DFT results

SrAlNbO5 (space group C2/c, No. 15), neutral strontium self-interstitial, cell size N_atoms = 32 | r2SCAN | largest shift of a host atom: 1.468 Å